DFT results

We ran a search for surface states (r²SCAN) on BaAg2GeS4 in I-42m (remark: may differ on a face or cut of like energy) and found that its calculated extension of empty surface states into the gap from the conduction band edge is 0.00 eV, its calculated extension of filled surface states into the gap from the valence band edge is 0.00 eV and its calculated total extent of surface states into the band gap is 0.00 eV.
We ran a search for surface states (r²SCAN) on hexagonal YGaO<sub>3</sub> in P6<sub>3</sub>cm, no. 185 and found that its calculated extension of empty surface states into the gap from the conduction band edge is 0.00 eV, its calculated extension of filled surface states into the gap from the valence band edge is 0.35 eV and its calculated total extent of surface states into the band gap is 0.35 eV.
When Ga2GeTe in I-42d is calculated with a search for surface states (r²SCAN) (remark: may differ on a face or cut of like energy), the calculated extension of empty surface states into the gap from the conduction band edge is 0.00 eV, the calculated extension of filled surface states into the gap from the valence band edge is 0.00 eV and the calculated total extent of surface states into the band gap is 0.00 eV.
We ran a search for surface states (r²SCAN) on Ba4MgSi2N6 in Fddd and found that its calculated extension of empty surface states into the gap from the conduction band edge is 0.87 eV, its calculated extension of filled surface states into the gap from the valence band edge is 0.00 eV and its calculated total extent of surface states into the band gap is 0.87 eV.
When AgZn<sub>3</sub>InS<sub>5</sub> in P1, no. 1 is calculated with a search for surface states (r²SCAN) (remark: may differ on a face or cut of like energy; a learned potential puts a cut that couldn't be used 0.09 J/m² lower), the calculated extension of empty surface states into the gap from the conduction band edge is 0.00 eV, the calculated extension of filled surface states into the gap from the valence band edge is 0.25 eV and the calculated total extent of surface states into the band gap is 0.25 eV.
When Hf<sub>3</sub>GeO<sub>8</sub> in I-42m, no. 121 is calculated with a search for surface states (r²SCAN), the calculated extension of empty surface states into the gap from the conduction band edge is 0.41 eV, the calculated extension of filled surface states into the gap from the valence band edge is 0.37 eV and the calculated total extent of surface states into the band gap is 0.77 eV.
When BaCaTi2O6 in P4/mmm is calculated with a search for surface states (r²SCAN) (remark: may differ on a face or cut of like energy; the crystal distorts in a learned potential), the calculated extension of empty surface states into the gap from the conduction band edge is 0.00 eV, the calculated extension of filled surface states into the gap from the valence band edge is 0.06 eV and the calculated total extent of surface states into the band gap is 0.06 eV.
When NaCl-type CaTe is calculated with a search for surface states (r²SCAN+rVV10), the calculated extension of empty surface states into the gap from the conduction band edge is 0.00 eV, the calculated extension of filled surface states into the gap from the valence band edge is 0.00 eV and the calculated total extent of surface states into the band gap is 0.00 eV.
When BaSr<sub>3</sub>Bi<sub>2</sub>O in I4mm, no. 107 is calculated with a search for surface states (r²SCAN) (remark: a learned potential puts a cut that couldn't be used 0.17 J/m² lower), the calculated extension of empty surface states into the gap from the conduction band edge is 0.04 eV, the calculated extension of filled surface states into the gap from the valence band edge is 0.00 eV and the calculated total extent of surface states into the band gap is 0.04 eV.
When Ag<sub>2</sub>SnTe<sub>2</sub>Se in Cmc2<sub>1</sub>, no. 36 is calculated with a search for surface states (r²SCAN+rVV10), the calculated extension of empty surface states into the gap from the conduction band edge is 0.00 eV, the calculated extension of filled surface states into the gap from the valence band edge is 0.00 eV and the calculated total extent of surface states into the band gap is 0.00 eV.
We ran a search for surface states (r²SCAN) on Ca<sub>3</sub>MoN<sub>4</sub> in Pmn2<sub>1</sub>, no. 31 (remark: may differ on a face or cut of like energy) and found that its calculated extension of empty surface states into the gap from the conduction band edge is 0.73 eV, its calculated extension of filled surface states into the gap from the valence band edge is 0.39 eV and its calculated total extent of surface states into the band gap is 1.12 eV.
We ran a search for surface states (r²SCAN+rVV10) on Hg2ZnTe3 in Cc (remark: may differ on a face or cut of like energy) and found that its calculated extension of empty surface states into the gap from the conduction band edge is 0.00 eV, its calculated extension of filled surface states into the gap from the valence band edge is 0.00 eV and its calculated total extent of surface states into the band gap is 0.00 eV.
When Zn2GaPN4 in I-4 is calculated with a search for surface states (r²SCAN), the calculated extension of empty surface states into the gap from the conduction band edge is 0.37 eV, the calculated extension of filled surface states into the gap from the valence band edge is 0.91 eV and the calculated total extent of surface states into the band gap is 1.28 eV.
We ran a search for surface states (r²SCAN) on LiNbO3-type ZnSnO3 in R3c and found that its calculated extension of empty surface states into the gap from the conduction band edge is 0.00 eV, its calculated extension of filled surface states into the gap from the valence band edge is 0.57 eV and its calculated total extent of surface states into the band gap is 0.57 eV.
We ran a search for surface states (r²SCAN) on GaV3O9 in P21/m (remark: a learned potential puts a cut that couldn't be used 0.18 J/m² lower; the crystal distorts in a learned potential) and found that its calculated extension of empty surface states into the gap from the conduction band edge is 0.00 eV, its calculated extension of filled surface states into the gap from the valence band edge is 0.07 eV and its calculated total extent of surface states into the band gap is 0.07 eV.
We ran a search for surface states (r²SCAN) on Ga<sub>2</sub>SiTe in I-42d, no. 122 and found that its calculated extension of empty surface states into the gap from the conduction band edge is 0.28 eV, its calculated extension of filled surface states into the gap from the valence band edge is 0.00 eV and its calculated total extent of surface states into the band gap is 0.28 eV.